{"formula": "AgTaS3", "sg": "Cmcm", "case": "Mo substituting for Ta, 1 in 6", "xc": "DFT-PBEsol", "substitution energy [eV]": 1.8}
{"formula": "Si₃H", "case": "atomically thin sheet", "xc": "DFT (r2SCAN)", "ionization potential [eV]": 5.0}
{"formula": "Te", "sg": "C2", "case": "neutral tellurium vacancy (VTe) (site 2 of 2), -2% biaxial (112̄0) strain, 24-atom supercell, elemental reference states", "xc": "PBE+D3(BJ)", "defect formation energy [eV]": 1.0}
{"formula": "Cd2STe", "sg": "R3m", "case": "(11-20) surface, 4.4 Å film", "xc": "DFT-PBE", "electron affinity [eV]": 3.7}
{"formula": "ZrVWC₂", "sg": "R3m", "case": "(112̄0) facet, 9.3-Å-thick slab", "xc": "DFT (r2SCAN)", "density of states within about 0.2 eV of the Fermi level [states/eV per atom]": 0.599}
{"formula": "ordered MoS₁.₅Se₀.₅", "sg": "P3m1", "case": "neutral sulfur self-interstitial (Sᵢ), pure-element reservoirs, 24-atom supercell", "xc": "optB88-vdW", "remark": "doubtful: it includes the strain energy of another functional's geometry", "defect formation energy [eV]": 3.4}
{"formula": "CdZn2SSe2", "sg": "Cm", "xc": "DFT (LDA)", "lowest optical phonon at the zone centre (negative if imaginary) [cm⁻¹]": 52.99}
{"formula": "Ti2PdZn", "sg": "P4/mmm", "xc": "DFT-PBEsol", "density of states within about 0.2 eV of the Fermi level [states/eV per atom]": 1.045, "mean Fermi velocity [10⁵ m/s]": 2.718}
{"formula": "VWSi₄", "sg": "Cmmm", "case": "(010) facet, 3.9-Å-thick slab", "xc": "DFT-PBEsol", "density of states within about 0.2 eV of the Fermi level [states/eV per atom]": 1.162}
{"formula": "K2AlF5", "sg": "P4/mmm", "case": "Si substituting for Al, 1 in 4", "xc": "DFT-PBEsol", "remark": "doubtful", "net spin moment of the cell [μB]": 0.103, "largest spin moment on one atom [μB]": 0.002}
{"formula": "Heusler Co₂MnGa", "sg": "Fm3̄m", "case": "(110) facet, 6.0-Å-thick slab", "xc": "DFT-PBEsol", "work function [eV]": 4.7}
{"formula": "ZrWN₂", "sg": "P6̄m2", "case": "(112̄0) facet, 3.6-Å-thick slab", "xc": "DFT-PBEsol", "work function [eV]": 3.1}
{"formula": "WSSe", "sg": "R3m", "case": "sheet, 4 layers", "xc": "optB86b-vdW", "remark": "doubtful", "work function [eV]": 3.5}
{"formula": "wurtzite GaAs", "sg": "P63mc", "case": "(11-20) surface, 10.1 Å film", "xc": "RPBE", "electron affinity [eV]": 3.9, "expt.": "GaAs (cubic, F-43m): electron affinity 4.07 eV"}
{"formula": "ordered HfSe₁.₂Te₀.₈", "sg": "P3m1", "case": "indium replacing hafnium (InHf) (site 5 of 5), 6.67% In doping", "xc": "PBE+D3(BJ)", "lattice constant a [Å]": 3.785, "lattice constant c [Å]": 31.70, "mean distance from the doped site to its 6 nearest neighbours [Å]": 2.964, "change in volume per atom [%]": 1.159}
{"formula": "In2Ga3AlSb6", "sg": "Cm", "xc": "PET-OMat-S (machine-learned potential)", "bulk modulus [GPa]": 41}
{"formula": "ordered Ge₁.₅Si₁.₅N₄", "sg": "Pm", "case": "neutral missing nitrogen atom (VN) (site 5 of 8), pure-element reservoirs, 28-atom supercell", "xc": "PBE+D3(BJ)", "remark": "doubtful: it includes the strain energy of another functional's geometry", "defect formation energy [eV]": 5.3}
{"formula": "InGa₂AlP₄", "sg": "Pm", "xc": "HSE03", "remark": "doubtful: it includes the strain energy of another functional's geometry", "energy of mixing from Ga3AlP4 and In3AlP4 in the Amm2 structure [meV/atom]": 17.54}
{"formula": "MoSeTe", "case": "neutral missing tellurium atom (VTe) (site 2 of 2) in a sheet, pure-element reservoirs, 36-atom supercell", "xc": "r2SCAN+D3(BJ)-ATM", "remark": "doubtful: it includes the strain energy of another functional's geometry", "defect formation energy [eV]": 1.8}
{"formula": "CoPd", "sg": "Pmmm", "case": "(110) surface, 4.2 Å film", "xc": "DFT (r2SCAN)", "work function [eV]": 5.0}
{"formula": "CaMn₅S₆", "sg": "C2/m", "case": "(100) facet, 11.1-Å-thick slab", "xc": "DFT-PBE", "remark": "not the ground state", "mean distance to the nearest neighbour [Å]": 2.462, "distance between the film's outermost nuclei [Å]": 9.606, "shortest distance between two atoms [Å]": 2.339}
{"formula": "CoNiSi₄", "sg": "R3̄m", "case": "neutral missing nickel atom (VNi), 24-atom supercell", "xc": "DFT-PBE", "density of states within about 0.4 eV of the Fermi level [states/eV per atom]": 0.260}
{"formula": "Ta₂W₂Se₇Te", "sg": "P3m1", "xc": "optB88-vdW", "density of states within about 0.4 eV of the Fermi level [states/eV per atom]": 0.374}
{"formula": "In₂Ga₂SSe₃", "sg": "P3m1", "case": "germanium replacing gallium (GeGa) (site 2 of 2), on 1 of 8 sublattice sites", "xc": "PBE+D3", "remark": "doubtful: it includes the strain energy of another functional's geometry", "substitution energy [eV]": 1.3}
{"formula": "Fe2As", "sg": "P4/nmm", "xc": "WC", "density of states within about 0.2 eV of the Fermi level [states/eV per atom]": 0.977, "spin polarisation near the Fermi level [%]": -70.87, "largest spin moment on one atom [μB]": 2.113, "expt.": "ordered moment 2.05 μB (for Fe, 290 K, Fe II site)"}
{"formula": "NiFe", "sg": "R3̄m", "case": "(101̄0) facet, 3.6-Å-thick slab", "xc": "SevenNet-0 (machine-learned potential)", "surface energy [J/m²]": 2.2}
{"formula": "NaFeAs", "sg": "P4/nmm", "case": "hafnium replacing sodium (HfNa), on 1 of 8 sublattice sites", "xc": "WC", "remark": "doubtful: it includes the strain energy of another functional's geometry", "substitution energy [eV]": -0.1}
{"formula": "beta-TaNO", "case": "(001) facet, 5.1-Å-thick slab", "xc": "DFT (r2SCAN)", "remark": "doubtful: it includes the strain energy of another functional's geometry", "surface energy [J/m²]": 1.6}
{"formula": "Sr₂FeH₆", "sg": "Fm3̄m", "case": "(111) facet, 12.9-Å-thick slab", "xc": "DFT-PBEsol", "remark": "doubtful", "theoretical band gap [eV]": 1.2}
{"formula": "2H-MoSe₂", "xc": "DFT (LDA)", "theoretical widest gap near the Fermi level [eV]": 0.678, "theoretical gap between filled and empty levels [eV]": 0.678, "expt.": "band gap 1.1 eV (2H, indirect)"}
{"formula": "YSc₄N₅", "sg": "I4/m", "case": "(001) facet, 4.6-Å-thick slab", "xc": "DFT (r2SCAN)", "ionization potential [eV]": 3.3}
{"formula": "ZnCl₂", "sg": "P4₂/nmc", "case": "atomically thin sheet, 1-layer slab", "xc": "vdW-DF-cx", "cleavage energy [J/m²]": 0.3}